Computed values

compound & theory & remark & log10 of the forward rate coefficient in s⁻¹ at 200 °C & log10 of the forward rate coefficient in s⁻¹ at 300 °C & log10 of the forward rate coefficient in s⁻¹ at 400 °C & common logarithm of the rate constant of the back reaction in s⁻¹ per site, at 300 °C and unit coverages & log10 γ at 300 °C, γ = reaction probability per gas-surface collision \\
\hline
CH$_3$CHCH$_2$(a) → CH$_3$CHCH(a) + H(a) on the Ru(10$\bar{1}$5) facet & harmonic transition-state theory on r²SCAN+rVV10//rev-vdW-DF2 & the same calculation in rev-vdW-DF2 missed its lab check on barriers & 8.1 & 9.0 & 9.6 & 6.9 & 0.0 \\